DFT results

We ran hybrid DFT (HSE06) on Na3CaMg5Al3P8 [P1] and found that its calculated band gap is 2.42 eV.
When Rh5Cd2SiB2 [No. 10] (without spin polarization) is calculated with DFT (r2SCAN), the calculated band gap is 0.00 eV.
We ran r²SCAN+rVV10 on the (101) surface of Tb5Ag2Sb [No. 69] (remark: perhaps lowered by a distortion) and found that its specific surface energy is 1.14 J m⁻².
When the (011) surface of Co4Ge3As [No. 6] (slab: large) is calculated with DFT (r2SCAN), the hydrogen adsorption energy calculated with the r²SCAN functional is -0.42 eV, the sulfur adsorption energy calculated with the r²SCAN functional is -1.23 eV and the E_ads(H) − E_ads(S) (r2SCAN) is 0.81 eV.
We ran r²SCAN+U+rVV10 on nickel selenate (NiSeO4) [No. 63] and found that its bulk modulus B is 89 GPa.
When Pb5Hf4ZrO15 [No. 161] is calculated with r²SCANh, the mean atomic volume is 14.3 A^3/atom.
When BaTi3Bi5 [No. 191] is calculated with r²SCAN+rVV10, the weighted surface energy of the Wulff shape is 0.52 J m⁻², the Wulff area fraction of the main facet family is 55 %, the degree of flatness of the equilibrium particle shape is 2.36, the elongation of the equilibrium crystal habit is 1, the sphericity of the equilibrium crystal shape is 0.82 and the formation energy ΔEf for a 5 nm crystallite is -0.335 eV per atom.
When copper chromate (CuCrO4) [No. 4] is calculated with r²SCAN+U+rVV10, the mean atomic volume is 11.5 A^3/atom.